DFT results

When SrNi2Sn2 (Fddd) is calculated with r2SCAN, the width of the hyperbolic frequency range is 0.00 eV and the mean imaginary dielectric constant ε₂ due to interband transitions at wavelengths of 800 to 2500 nm is 33.

We ran r2SCAN+rVV10 shifted to the HSE06 gap on Ga2SnTe (I-42d, no. 122) and found that its theoretical onset–gap separation (E_onset − E_gap) is 0.11 eV, its direct absorption edge (α = 10 μm⁻¹) is 1.69 eV, its α at 589 nm (direct transitions only) is 43 per μm and its maximum theoretical PV efficiency for a 0.5-micrometer-thick absorber (direct absorption only) is 21.0 %.

We ran r2SCAN on Ba2EuNbO6 (Fm-3m, no. 225) and found that its number of electrons in occupied 5p states per Ba atom is 5.9, its normalized first moment of the occupied Ba 5p projected density of states about the VBM is -11.73 eV, its number of electrons in occupied 5d states per Eu atom is 1.4, its normalized first moment of the occupied Eu 5d projected density of states about the VBM is -3.10 eV, its number of electrons in occupied 4f states per Eu atom is 6.2 and its normalized first moment of the occupied Eu 4f projected density of states about the VBM is -0.92 eV.

When O9PuRb2Si3 (P63/m, no. 176) is calculated with r2SCAN, the nearest-neighbour Si–O distance is 1.61 Å, the nearest-neighbour Pu–O distance is 2.23 Å and the nearest-neighbour Rb–O distance is 2.95 Å.

We ran r2SCAN on CuHf2Li3Se6 (C2/m, no. 12) and found that its hole eff. mass (14° from bc-plane normal) is 0.47 m_0, its m*h,b is 0.57 m_0 and its hole eff. mass (14° from c) is 1.0 m_0.

When BBr3Rb (Pnnm, no. 58) is calculated with r2SCAN+rVV10, the shortest B–B bond length is 1.70 Å, the nearest-neighbour B–Br distance is 2.06 Å and the nearest-neighbour Rb–Br distance is 3.58 Å.

When Sc6Bi5Sb (C2/m) is calculated with r2SCAN+rVV10, the number of electrons in occupied 3d states per Sc atom is 1.8, the scandium 3d band centre (filled states only, Fermi level at zero) is -2.15 eV, the number of electrons in occupied 6s states per Bi atom is 1.7, the bismuth 6s band centre (filled states only, Fermi level at zero) is -11.05 eV, the number of electrons in occupied 6p states per Bi atom is 4.0 and the bismuth 6p band centre (filled states only, Fermi level at zero) is -2.53 eV.

We ran r2SCAN+rVV10 on I2Rb5Te2 (Cmce, no. 64) and found that its energy above the convex hull is 31 meV/atom, its atomisation energy per atom is 2.71 eV atom⁻¹, its crystallographic density Dx is 3.84 g/cm3 and its ΔHf (incl. SOC) is -1.360 eV atom⁻¹.